compound & system & method & remark & result \\
\hline
NH$_3$-facilitated splitting of the BF$_2$-OSi(OH)$_3$ cluster (borosilicate glass model) at its B-O linkage by a water molecule in aqueous medium & 3 added explicit waters, c(etchant) = 1 mol/L, along the associative path & PBE0-D3(BJ)/SMD//B3LYP-D4 & this method missed its lab check; the change with temperature is unreliable; rough, as its top isn't a saddle & log10 of the Eyring rate constant per bond (s⁻¹) at 80 °C and 1 M etchant 1.1 \\
aqueous cleavage of the Si-C bond of SiF3-C≡CH (a cluster model of a low-k film, as made or after a plasma) by acid hydrolysis with H3O⁺ & 3 added explicit waters, c(etchant) = 1 mol/L, along the associative path & ωB97M-V/C-PCM//B3LYP-D4 & this method missed its lab check; the change with temperature is unreliable; probably too high, as the hydronium must stay beside the bond & log10 of the Eyring rate constant per bond (s⁻¹) at 80 °C and 1 M etchant -9.9; log10 of the Eyring rate constant per bond (s⁻¹) at 160 °C and 1 M etchant -7.6 \\
hydrolysis of the Si–O bond in the SiO$_2$ cluster model Si(OSiH$_3$)(OH)$_2$-OSiH$_3$ by H2O in aqueous solution & in neat water with 4 additional explicit waters, associative route & LC-ωPBE-D3(BJ)/SMD//B3LYP-D4 & this method missed its lab check; the change with temperature is unreliable & log10 of the Eyring rate constant per bond (s⁻¹) in pure water at 80 °C -0.9; log10 of the Eyring rate constant per bond (s⁻¹) in pure water at 160 °C -0.5 \\
OH⁻-mediated scission of the Ge-O bond in Ge(OH)$_3$-OH, in water & 3 added explicit waters, c(etchant) = 1 mol/L, along the associative path & PBE0-D3(BJ)/SMD//B3LYP-D4 & this method missed its lab check; the change with temperature is unreliable & log10 of the Eyring rate constant per bond (s⁻¹) at 80 °C and 1 M etchant 6.9 \\